We ran SevenNet-0 (machine-learned potential) on titanium monoboride (space group Pnma, orthorhombic) (+6.75% shear deformation between [001] and [010]) and found that its strain energy per atom is 18.49 meV per atom and its shearing stress (τ) is 8.274 GPa.
When HfWO5 (space group Pmn21, orthorhombic) (+1% (010) biaxial strain) is calculated with PET-OMat-S (machine-learned potential) (remark: doubtful), the strain energy per atom is 3.309 meV per atom and the average of the two in-plane principal stresses (tension taken as positive) is 3.592 GPa.
We ran rigid-ion Morse (force field) on MgSiO3 (space group R3c) (-1.6% uniaxial strain along [1-100]) and found that its strain energy per atom is 2.081 meV per atom and its applied uniaxial stress (σ > 0 for tension) is -4.772 GPa.
When Ba2FeWO6 (space group Fm-3m, cubic) (+1% (001) biaxial strain) is calculated with CHGNet 0.3.0 (machine-learned potential), the strain energy per atom is -0.396 meV per atom and the average of the two in-plane principal stresses (tension taken as positive) is -0.015 GPa.
We ran MACE-MPA-0 (machine-learned potential) on Zn2InAlO5 (space group P63/mmc, hexagonal) (+2% biaxial strain parallel to (0001), zero out-of-plane strain) and found that its strain energy per atom is 9.392 meV per atom and its average of the two in-plane principal stresses (tension taken as positive) is 6.052 GPa.
We ran SevenNet-l3i5 (machine-learned potential) on CoNiGeSi (space group P21, monoclinic) (+1.6% biaxial strain parallel to (001), zero out-of-plane strain) and found that its strain energy per atom is 6.732 meV per atom and its average of the two in-plane principal stresses (tension taken as positive) is 5.311 GPa.
When R8 Si (space group R-3) (-1% biaxial strain in the (0001) plane) is calculated with GGA-PBEsol, the strain energy per atom is 2.127 meV per atom and the average of the two in-plane principal stresses (tension taken as positive) is -1.937 GPa.
When Ti2VTa2C5 (space group R-3m) (+1.5% biaxial strain in the (0001) plane, other dimensions held) is calculated with GGA-PBEsol, the strain energy per atom is 10.20 meV per atom and the average of the two in-plane principal stresses (tension taken as positive) is 10.40 GPa.
When Ag5NiSn2 (space group Pm, monoclinic) (+1% biaxial strain parallel to (100), zero out-of-plane strain) is calculated with SevenNet-0 (machine-learned potential), the strain energy per atom is 1.872 meV per atom and the average of the two in-plane principal stresses (tension taken as positive) is 1.585 GPa.
We ran GFN1-xTB (tight binding) on WS2 (space group P63/mmc) (+2% biaxial strain in the (0001) plane, other dimensions held) and found that its strain energy per atom is 9.986 meV per atom and its average of the two in-plane principal stresses (tension taken as positive) is 4.511 GPa.
When SiSn (space group C2/c) (-0.5% biaxial strain in the (001) plane) is calculated with r2SCAN meta-GGA, the strain energy per atom is 0.479 meV per atom and the average of the two in-plane principal stresses (tension taken as positive) is -0.571 GPa.
When Pt3NiSi4 (space group Pmc21) (-1.5% biaxial strain in the (001) plane) is calculated with GGA-PBE (remark: doubtful), the strain energy per atom is 5.721 meV per atom.
We ran PET-MAD-S 1.6 (machine-learned potential) on YSc2InN4 (space group R3m, rhombohedral) (-0.75% (0001) biaxial strain) and found that its strain energy per atom is 1.756 meV per atom and its average of the two in-plane principal stresses (tension taken as positive) is -3.120 GPa.
When aluminium sulphide (space group R-3c, rhombohedral) (+1% (0001) biaxial strain) is calculated with GGA-PBE, the strain energy per atom is 2.195 meV per atom and the average of the two in-plane principal stresses (tension taken as positive) is 2.030 GPa.
We ran r2SCAN meta-GGA on Ru4GeSi3 (space group R3, rhombohedral) (+2% (0001) biaxial strain) and found that its strain energy per atom is 14.12 meV per atom and its average of the two in-plane principal stresses (tension taken as positive) is 8.197 GPa.
We ran PET-OMat-S (machine-learned potential) on wurtzite CuCl (space group P63mc) (+3% biaxial strain in the (0001) plane, other dimensions held) and found that its strain energy per atom is 11.32 meV per atom and its average of the two in-plane principal stresses (tension taken as positive) is 2.889 GPa.